First-principles data

amorphous gallium-zinc oxide (1:1 Ga:Zn), O atom (bonded to 2 Ga and 1 Zn at 1.81 to 2.01 Å), pristine, quenched model 4 by LAK on r2SCAN geometries (remark: such values missed their lab check; a learned potential made the glass; the sign means little, as η is near 1) => ¹⁷O quadrupole coupling constant (C_Q) 4.67 MHz
aqueous oxidation of the Si-H bond of SiH2(GeH3)-H (a SiGe cluster model) by H2O2 with HCl, one-step oxidation mechanism, with 3 additional explicit waters, etchant as a preformed complex at 1 M by r2SCAN-D4/SMD//B3LYP-D4 (remark: this method missed its lab check) => G(reactant complex) − G(separated reactants) at 25 °C 30.4 kJ mol⁻¹, ΔG‡ (separated-reactant reference), Si-O and H-O formation with Si-H and O-O rupture and H transfer, 25 °C 86.1 kJ mol⁻¹, relative free energy of the product complex (PC) at 25 °C, with the sum of the isolated reactants set to zero -402.3 kJ mol⁻¹
4H-SiC:Zn (P63mc, [Zn] = 1.3×10²¹ cm⁻³, 2.78% of Si sites), charge-neutral periodic doping, hexagonal site bonded to 4 carbon atoms, cell fixed to the undoped r2SCAN lattice, dopant site symmetry 3m, no spin-orbit interaction by HSE06 on r2SCAN geometries (remark: not checked against measurements; another form is close in energy, and other methods may prefer it; the valence band edge is ill-defined) => calculated lowest min.-spin in-gap IB mean energy, E − E_VBM 0.06 eV, calculated E_min(IB, minority spin) − E_VBM for the lowest in-gap impurity band -0.07 eV, calculated top of the lowest minority-spin impurity band in the gap above the valence band edge 0.52 eV, occupancy of the lowest minority-spin impurity band in the band gap 98 %, localisation on the Zn atom of the lowest minority-spin in-gap impurity band 17 %, projected weight on the zinc dopant's neighbours of the lowest minority-spin impurity band in the band gap 39 %
N vacancy with added H near the interface of Si3N4 on the polar faces of GaN, amorphous Si3N4 on GaN(000-1) (N face), interface no. 2, 1.4 Å from the interface into the Si3N4 by HISS (remark: one site in one model; a metastable level in HSE06; the passivant doesn't stay bonded at the defect; the same calculation in HSE06 missed its lab check) => ε(+1/0) − E_VBM, GaN 1.26 eV